Task: estimate the rev-vdW-DF2//r2SCAN+rVV10 result for the reaction AsH3(g) → AsH2* + H* (dissociative adsorption; AsH2 goes to the In atom and H to the P atom) at the two atoms of one dimer (bare In and bare P) on clean InP(001)-2×4 with mixed dimers (2.77 nm² cell) (remark: not checked against measurements).
Answer: adsorption energy of the reactant before it reacts (negative values mean binding) -0.40 eV and reaction energy ΔE, separated reactants → product -0.91 eV

Task: estimate the rev-vdW-DF2//r2SCAN+rVV10 result for the etch step (*O)3Si(CH3) + HCl(g) → (*O)2SiCl(CH3) + *OH (HCl breaking the Si-O back bond) on α-cristobalite SiO2(101) slab terminated by 4.9 single Si–OH groups per nm² of surface (1.63 nm² cell) (remark: not checked against measurements).
Answer: ΔE_ads prior to reaction (< 0 when bound) -0.44 eV, ΔE (separated reactants → product) 0.14 eV and reaction energy at the most favourable site found (product relative to separated reactants) 0.05 eV